formula & symmetry & case & observed & theory & remark & result \\
\hline
rhombohedral O2 Si1 & No. 148 & - & O2 Si1 (alpha, P3121): formation enthalpy -910.94 kJ/mol (298 K) & r2SCAN+rVV10 & - & formation energy -3.02 eV atom⁻¹ \\
orthorhombic B1 Er1 H6 & No. 59 & - & - & r2SCAN+rVV10 & 4f moments left out & net magnetic moment μ 0.00 μ_B/atom \\
monoclinic Mo1 O3 Sr1 & No. 15 & - & - & r²SCAN & - & site magnetic moment (max.) 0.57 μB; μ_0M_s 0.00 T; absolute spin polarisation at the Fermi level 0.00 % \\
tetragonal C3 Co1 La3 & No. 123 & - & - & GGA-PBEsol & - & formation energy 0.12 eV atom⁻¹ \\
monoclinic O7 Ru1 Te1 Ti1 & No. 4 & - & - & r2SCAN+rVV10 & - & formation energy -1.78 eV atom⁻¹ \\
monoclinic Nb1 Se4 Sn1 & No. 10 & - & - & optB86b-vdW & - & formation energy -0.59 eV atom⁻¹ \\
BiMoS3 & P21 & - & - & r2SCAN+rVV10 & - & formation energy -0.66 eV atom⁻¹ \\
rhombohedral Cr2 Ga1 Na1 O4 & No. 160 & - & - & r2SCAN+U & the magnetic order is undecided & net magnetic moment μ 0.00 μ_B/atom \\
rhombohedral Mg3 O5 V2 & No. 166 & - & - & r2SCAN+U & - & site magnetic moment (max.) 2.16 μB; FM stabilisation energy against the most favourable competing order -310 meV per magnetic atom \\
Co4NiIr5 & P2/m & - & - & r²SCAN & - & density ρ 16.32 g/cm³; energy of cohesion 5.88 eV atom⁻¹; D(E_F) 0.795 per eV per atom \\
BaZnTi2N4 & P3121 & - & - & r²SCAN & - & density ρ 5.10 g/cm³; energy relative to competing phases 200 meV atom⁻¹; energy of cohesion 5.10 eV atom⁻¹ \\
orthorhombic Fe1 Y1 & No. 63 & double counting: fixed, bands: r2scan, kelvin: 600 & - & r2SCAN+DMFT at 600 K with a fixed double counting & - & magnetic-ion share of the DMFT DOS at the gap edge where that share is smaller (0 if gapless or if a wide band sets the gap) 0.00 % \\
NiCu6Sn & P21/m & - & - & r²SCAN & - & formation energy -0.01 eV atom⁻¹ \\
LiCuTe & P63mc & (10-10) surface, another cut & - & r2SCAN+rVV10 & - & surface energy 0.85 J/m^2 \\
monoclinic Hf1 Mn2 Se4 & No. 12 & - & - & r2SCAN+rVV10 & - & net magnetic moment μ 0.00 μ_B/atom \\
Ti2Co3CuGa2 & Pn-3m & - & - & GGA-PBEsol & - & bulk elastic modulus 191 GPa \\